With r2SCAN+rVV10, we obtain for NaOH·4H2O (Imm2) a crystallographic density D$_x$ of 1.40 g/cm^3, a decomposition energy (negative if stable) of 26 meV per atom and a cohesive energy per atom of 3.57 eV per atom.

With r²SCAN, we obtain for radium germanide (RaGe$_3$) (No. 194) a crystallographic density D$_x$ of 6.65 g/cm^3, a decomposition energy (negative if stable) of 97 meV per atom, a cohesive energy per atom of 3.59 eV per atom and a total DOS at the Fermi energy of 0.28 per eV per atom.

Calculations on Li$_3$ScBr$_4$Cl$_2$ (No. 5) with r²SCAN yield a crystallographic density D$_x$ of 3.17 g/cm^3, a decomposition energy (negative if stable) of 9 meV per atom and a cohesive energy per atom of 3.62 eV per atom.

Calculations on K2TiS3 (Cmcm) with r2SCAN+rVV10 yield a crystallographic density D$_x$ of 2.37 g/cm^3, a decomposition energy (negative if stable) of -36 meV per atom and a cohesive energy per atom of 4.27 eV per atom.

Calculations on intermetallic Au$_3$Cd$_3$Sn$_7$ (No. 156) with r²SCAN yield a crystallographic density D$_x$ of 8.05 g/cm^3, a decomposition energy (negative if stable) of 42 meV per atom, a cohesive energy per atom of 2.89 eV per atom and a total DOS at the Fermi energy of 0.33 per eV per atom.

Calculations on iron nickel phosphide (Fe$_3$NiP$_4$) (No. 6) with r²SCAN yield a crystallographic density D$_x$ of 6.30 g/cm^3, a decomposition energy (negative if stable) of 32 meV per atom, a cohesive energy per atom of 4.45 eV per atom and a total DOS at the Fermi energy of 0.26 per eV per atom.

Calculations on intermetallic PdSn$_2$ (No. 225) with r²SCAN yield a crystallographic density D$_x$ of 8.39 g/cm^3, a decomposition energy (negative if stable) of -2 meV per atom, a cohesive energy per atom of 3.88 eV per atom and a total DOS at the Fermi energy of 0.35 per eV per atom.

With GGA-PBE, we obtain for CdAs$_2$O$_6$ (No. 162) a crystallographic density D$_x$ of 5.71 g/cm^3, a decomposition energy (negative if stable) of -59 meV per atom and a cohesive energy per atom of 4.04 eV per atom.

Calculations on scandium cobalt arsenide (Sc$_3$Co$_4$As$_4$) (No. 71) with r²SCAN yield a crystallographic density D$_x$ of 6.92 g/cm^3, a decomposition energy (negative if stable) of 103 meV per atom, a cohesive energy per atom of 4.66 eV per atom and a total DOS at the Fermi energy of 0.29 per eV per atom.

With r²SCAN, we obtain for barium strontium niobium oxide (Ba$_2$SrNb$_2$O$_8$) (No. 14) a crystallographic density D$_x$ of 5.12 g/cm^3, a decomposition energy (negative if stable) of 64 meV per atom and a cohesive energy per atom of 6.33 eV per atom.

Calculations on cadmium manganese oxide (CdMn$_3$O$_4$) (No. 166) with r2SCAN+U yield a crystallographic density D$_x$ of 6.17 g/cm^3 and a decomposition energy (negative if stable) of 12 meV per atom.

With r²SCAN, we obtain for aluminum titanium oxide (Al$_2$Ti$_2$O$_7$) (No. 8) a crystallographic density D$_x$ of 3.77 g/cm^3, a decomposition energy (negative if stable) of 43 meV per atom and a cohesive energy per atom of 6.59 eV per atom.

Calculations on lanthanum zinc titanium oxide (La$_2$ZnTiO$_6$) (No. 87) with r²SCAN yield a crystallographic density D$_x$ of 6.62 g/cm^3, a decomposition energy (negative if stable) of 19 meV per atom and a cohesive energy per atom of 6.36 eV per atom.

With r2SCAN+rVV10, we obtain for intermetallic Cs$_3$Bi (No. 225) a crystallographic density D$_x$ of 5.14 g/cm^3, a decomposition energy (negative if stable) of -106 meV per atom and a cohesive energy per atom of 1.75 eV per atom. Measurements on it find a density of 4.92 g/cm³ (β).

Calculations on potassium cobalt titanium oxide (K$_2$CoTiO$_4$) (No. 82) with r2SCAN+U yield a crystallographic density D$_x$ of 3.26 g/cm^3 and a decomposition energy (negative if stable) of 19 meV per atom.

With r2SCAN+rVV10, we obtain for magnesium aluminum hydride (MgAl$_2$H$_8$) (No. 1) a crystallographic density D$_x$ of 1.33 g/cm^3, a decomposition energy (negative if stable) of 73 meV per atom and a cohesive energy per atom of 2.61 eV per atom. Measurements on MgAl2H8 (P-3m1) find a density of 1.1 g/cm³.

With r2SCAN+U, we obtain for RbCuCoF7 (P-1) a crystallographic density D$_x$ of 4.18 g/cm^3 and a decomposition energy (negative if stable) of 7 meV per atom.

With r²SCAN, we obtain for KAgFeTe2 (Cmme) a crystallographic density D$_x$ of 5.25 g/cm^3, a decomposition energy (negative if stable) of -5 meV per atom and a cohesive energy per atom of 3.11 eV per atom.

With r2SCAN+rVV10, we obtain for monoclinic NbTe2 (C2/m) (no spin) a crystallographic density D$_x$ of 7.23 g/cm^3, a cohesive energy per atom of 4.47 eV per atom and a total DOS at the Fermi energy of 0.36 per eV per atom. As measured, NbTe2 (C2/m) has a density of 7.6 g/cm³.

Calculations on NaMnO2 (P21/m) with r2SCAN+U+rVV10 yield a crystallographic density D$_x$ of 4.22 g/cm^3. Experimentally, NaMnO2 (β, Pmmn) has a density of 4.2 g/cm³.

Calculations on Fe$_2$VSb$_3$O$_{12}$ (No. 109) with r2SCAN+U yield a crystallographic density D$_x$ of 6.00 g/cm^3 and a decomposition energy (negative if stable) of 1 meV per atom.

Calculations on silver lutetium gold fluoride (AgLuAu$_2$F$_6$) (No. 2) with r²SCAN yield a crystallographic density D$_x$ of 6.72 g/cm^3, a decomposition energy (negative if stable) of 201 meV per atom and a cohesive energy per atom of 4.08 eV per atom.

With GGA-PBE, we obtain for As (No. 191) a crystallographic density D$_x$ of 6.20 g/cm^3, a decomposition energy (negative if stable) of 282 meV per atom, a cohesive energy per atom of 2.69 eV per atom and a total DOS at the Fermi energy of 0.49 per eV per atom. When As (R-3m) is measured, the cohesive energy is 2.96 eV per atom (0 K). When As (trigonal, R-3m) is measured, the density is 5.7 g/cm³ (298 K).

Calculations on intermetallic MnCo$_3$ (No. 166) with r²SCAN yield a crystallographic density D$_x$ of 8.32 g/cm^3, a cohesive energy per atom of 4.42 eV per atom and a total DOS at the Fermi energy of 0.571 per eV per atom.